First-principles data

Pt3SnBi5 (space group P31m)
functional: r2SCAN meta-GGA
shear modulus: 20 GPa
Young's modulus: 53 GPa

Sr2CeIrO6 (space group P2_1/c)
functional: r2SCAN meta-GGA
density: 7.10 g/cm³
energy above competing phases: 15 meV/atom
cohesive energy: 5.81 eV/atom
states at Fermi level: 0.16 per eV per atom

Nb3Co3C (space group Fd-3m)
functional: DFT (PBEsol)
bulk modulus: 254 GPa

Cd2TeSe (space group P-4m2)
functional: r²SCAN+rVV10
volume: 31.4 Å³ per atom

Mo3Zn2C (space group P4_132)
functional: r2SCAN meta-GGA
formation energy: -0.07 eV per atom

WReB (space group Fmmm)
functional: r2SCAN meta-GGA
magnetic moment: 0.00 μB per atom

Ti2SnO6 (space group P4_2/mnm)
functional: G0W0 from r²SCAN, before the exciton
computed band gap by G0W0, before the exciton: 3.38 eV

BaZnGeS4 (space group I222)
functional: r2SCAN meta-GGA
magnetic moment: 0.00 μB per atom